Computed values

VASP (PBEsol with hybrid band edges) run on 10^20.7 cm⁻³ Zn-doped CuGaSe2 from growth at 950 °C, Cu share 1 and anion share 1 finished: log₁₀(p/cm⁻³) = 18.51, acceptor energy level = 0.0408 eV, log₁₀(compensating charge density/cm⁻³) = 20.64, μ − μ_sat = -0.318 eV
r2SCAN meta-GGA run on V4Cr8B16H in Cmm2, no spin finished: mass density = 5.82 g cm⁻³, cohesive energy = 5.61 eV atom⁻¹, DOS at the Fermi level = 0.602 per eV per atom
r2SCAN (on a learned potential's structures, which DFT didn't relax again where its forces were small, with any size correction from that potential's own relaxations) run on NaKO in P4/nmm, ion: Na, by: vacancy, directions: 1 finished: Em(V_Na) = 0.41 eV
r2SCAN meta-GGA run on BiPO4 in I41/amd finished: mass density = 6.43 g cm⁻³, ΔE vs. competing phases = 31 meV per atom, cohesive energy = 4.90 eV atom⁻¹ [experiment: BiPO4 (P21/m): density 6.323 g/cm³]
r2SCAN meta-GGA run on Nb4Pt4Ga4H in Cmm2, no spin finished: mass density = 10.72 g cm⁻³, cohesive energy = 5.34 eV atom⁻¹, DOS at the Fermi level = 0.45 per eV per atom
VASP (PBE, rigid bands) run on H|Ge4|H at −1% strain with 15×10¹² electrons per cm² finished: Stark shift of the band gap = -44 meV, gate voltage = 2.28 V, capacitance equivalent thickness = 1.74 nm
r2SCAN+rVV10 run on InAu4CsS4 in P42/nmc finished: mass density = 6.69 g cm⁻³, ΔE vs. competing phases = 64 meV per atom, cohesive energy = 3.55 eV atom⁻¹
r2SCAN+rVV10 run on OsLa2Ge2 in Cmcm finished: mass density = 8.55 g cm⁻³, ΔE vs. competing phases = 94 meV per atom, cohesive energy = 5.71 eV atom⁻¹, DOS at the Fermi level = 0.72 per eV per atom
ΔSCF with r2SCAN (spin-purified singlet) run on hBN containing the substitutional defects C_B at (0,0), C_N at (1,1), O_N at (2,0) and Be_B at (2,1) finished: ZPL position = 1.749 eV
r2SCAN meta-GGA run on Ga8Ir4Li3 in Pm-3m finished: E_form = -0.52 eV atom⁻¹
r2SCAN+D4 run on BOF in Iba2 finished: E_form = -2.77 eV atom⁻¹ [experiment: B3O3F3 (phase not stated): formation enthalpy -2454 kJ/mol (298.15 K, solution calorimetry)]
DFT (PBE) run on dimerized surface with H3C–Si–Si(O)(O)–F units at an applied strain of −0.5% finished: strain and steric energy = 0.75 eV per dimer, ionisation potential = 4.84 eV